First-principles data

HSE06 predicts that Zr6CAs in R-3 has a mean atomic volume of 20.2 Å³ per atom. r2SCAN predicts that Na3AuTe2 in I4132 (+3.6% uniaxial strain along [111]) has a calculated min. direct gap of 2.524 eV. PBEsol predicts that Ta2Mn3Ge in R-3m (spins 120° order) has a lattice parameter a of 4.799 Å, a c of 11.97 Å, a ρ of 12.50 g/cc and an average nearest-neighbor distance of 2.541 Å. r²SCAN+D3(BJ) gives MgIn2S4 in P63mc (+1% uniaxial strain along [1-100]) a calculated electronic band gap of 0.95 eV.